Simulation summary

r2SCAN+rVV10 gives polar orthorhombic ZrO₂ (space group 29) with cation-site Ba at 3.12% and compensating O vacancies on 1.56% of the O sublattice ((001) film, +3% biaxial strain, Zr₃₁BaO₆₃ SQS cell, homogeneous polarization switching with polar and spacer layers interchanged) (remark: not checked against measurements) an energy of the reversed state relative to the start, with the dopants left in place of 14.3 meV per formula unit and a spontaneous polarization (half the charge switched along c) of 34.7 μC/cm².
DFT (r2SCAN) gives polar orthorhombic (Pca21) HfO2 with Sr on 3.12% of the cation sites and compensating vacancies on 1.56% of the O sites ((111) film at +1% biaxial strain, one quasi-random Hf31SrO63 cell, uniform polarization reversal with the polar and spacer layers swapping roles) (remark: not checked against measurements) an energy of the reversed state relative to the start, with the dopants left in place of 15.6 meV per formula unit and a spontaneous polarization (half the charge switched along c) of 45.7 μC/cm².
DFT (PBEsol) predicts that polar orthorhombic ZrO₂ with Ti substituting for 6.25% of the cations ((001) thin film, in-plane biaxial strain +2%, one Zr₃₀Ti₂O₆₄ quasirandom supercell, homogeneous ferroelectric switching with the path passing through the tetragonal polymorph) (remark: not checked against measurements; the tetragonal structure is no minimum here, so the path may pass by others) has an energy of the reversed state relative to the start, with the dopants left in place of 3.3 meV per formula unit and a spontaneous polarization (half the charge switched along c) of 43.2 μC/cm².
DFT (PBEsol) gives polar orthorhombic ZrO₂ (space group 29) with cation-site Ca at 3.12% and compensating O vacancies on 1.56% of the O sublattice ((001) thin film, in-plane biaxial strain +2%, one Zr₃₁CaO₆₃ quasirandom supercell, homogeneous ferroelectric switching with the path passing through the tetragonal polymorph) (remark: not checked against measurements; the tetragonal structure is no minimum here, so the path may pass by others) an energy of the reversed state relative to the start, with the dopants left in place of 9.3 meV per formula unit and a spontaneous polarization (half the charge switched along c) of 42.4 μC/cm².
DFT (r2SCAN) predicts that HfO₂ (polar orthorhombic, No. 29) doped with La and Ta on 3.12% and 3.12% of the cation sites respectively (no applied stress, Hf₃₀LaTaO₆₄ quasirandom supercell (one configuration), homogeneous reversal via polar-spacer layer interchange) (remark: not checked against measurements) has an energy of the reversed state relative to the start, with the dopants left in place of 0.5 meV per formula unit and a spontaneous polarization (half the charge switched along c) of 51.0 μC/cm².
r2SCAN+rVV10 gives Ta,N-codoped polar orthorhombic Hf₀.₅Zr₀.₅O₂ (Pca2₁) with Ta on 6.25% of cation sites and N on 3.12% of anion sites (no applied stress, Hf₁₅Zr₁₅Ta₂O₆₂N₂ quasirandom supercell (one configuration), homogeneous reversal via polar-spacer layer interchange) (remark: not checked against measurements) an energy of the reversed state relative to the start, with the dopants left in place of 14.9 meV per formula unit and a spontaneous polarization (half the charge switched along c) of 53.8 μC/cm².
DFT-LDA gives polar orthorhombic (Pca21) HfO2 with Sc on 6.25% of the cation sites and F on 3.12% of the anion sites (stress-free, one quasi-random Hf30Sc2O62F2 cell, uniform polarization reversal with the polar and spacer layers swapping roles) (remark: not checked against measurements) an energy of the reversed state relative to the start, with the dopants left in place of 35.8 meV per formula unit and a spontaneous polarization (half the charge switched along c) of 54.7 μC/cm².
DFT-LDA predicts that HfO₂ (polar orthorhombic, No. 29) doped with Gd and Ta on 3.12% and 3.12% of the cation sites respectively (no applied stress, Hf₃₀GdTaO₆₄ quasirandom supercell (one configuration), homogeneous reversal via polar-spacer layer interchange) (remark: not checked against measurements) has an energy of the reversed state relative to the start, with the dopants left in place of 0.1 meV per formula unit and a spontaneous polarization (half the charge switched along c) of 56.5 μC/cm².